orthorhombic ordered Sn₀.₅Ge₀.₅Se (Pmn2₁, no. 31) was studied in GW (G0W0 from PBE), where its calculated band gap equals 0.70 eV.
Within DFT-LDA, a freestanding sheet of ordered ZrS₁.₂₅Se₀.₇₅ (+0.8% biaxial strain in its plane) is found to have a calculated band gap of 0.68 eV.